Simulation summary

We ran TASK on r2SCAN+rVV10 geometries on 2H-MoTe2:As (P63/mmc, [As] = 4.1×10²⁰ cm⁻³, 1.56% of Te sites) (non-SOC calculation, bulk layered phase, ordered array of charge-neutral dopants, undoped lattice constants from r2SCAN+rVV10) (remark: not checked against measurements) and found that its computed intrinsic band gap of the host material is 1.085 eV.

When bulk GaAs (F-43m) in which Y substitutes for 6.25% of the Ga (N_Y = 1.4×10²¹ cm⁻³) (regularly spaced neutral dopants, constrained to the pristine r2SCAN cell, no SO coupling) is calculated with LAK on r2SCAN geometries (remark: not checked against measurements), the computed intrinsic band gap of the host material is 1.404 eV and the computed E_LUMO − E_HOMO of the doped cell over the sampled k-points is 1.599 eV.